crystal & space group & system & method & remark & result \\
\hline
Si3Ge3N8 & C2 & - & PET-OMat-S+D3(BJ) (machine-learned potential) & - & longitudinal speed of sound in a polycrystal 9.158 km/s; transverse speed of sound in a polycrystal 5.202 km/s; elastic Debye temperature 786.8 K \\
tetragonal germanium dioxide & - & (110) surface plane, film thickness 15.7 Å & PBEsol & - & electron affinity 6.37 eV \\
GeC5Si2 & Cm & (010) surface plane, film thickness 4.5 Å & PBE & - & work function 5.10 eV \\
rhombohedral chromium(III) chloride & - & neutral point defect V_Cr, 32-atom simulation cell, Cl-rich chemical potentials & MACE-MPA-0 (machine-learned potential) & doubtful: it includes the strain energy of another functional's geometry & defect formation energy -0.48 eV \\